First-principles data

With DFT-r2SCAN, we obtain for BiTe (Fm-3m) (on the lattice of InTe) a mean distance to the nearest neighbour of 3.116 Å and a mean distance from the Bi site to its 6 nearest neighbours of 3.116 Å.
With PET-OMAD-S (machine-learned potential), we obtain for RbMgSbI6 (P312) (at 4 GPa) (remark: without LO-TO splitting) a top optical phonon of 257 cm⁻¹.
With DFT-r2SCAN, we obtain for IrPdO4 (Cmmm) (+1.5% biaxial strain in the (001) plane) a net moment of 0.21 μB per atom.
Calculations on Zr2NiAu (P4mm) with DFT-PBEsol yield an elastic Debye temperature of 293.6 K.